First-principles data

At the CCSD(T)//ωB97X-D3(BJ) level, electron-impact polar dissociation of GeF gas to F⁻ + Ge⁺ (remark: not checked against measurements) shows a reaction threshold energy from thermochemistry at 0 K of 9.68 eV.
At the r2SCAN-D4//ωB97X-D3(BJ) level, the gas-phase dissociative ionization e⁻ + 2-C4F8 → CF3CFCCF3⁺ (rearranged) + F + 2 e⁻ (parent molecule: (E)-octafluoro-2-butene) shows a reaction threshold energy from thermochemistry at 0 K of 13.00 eV.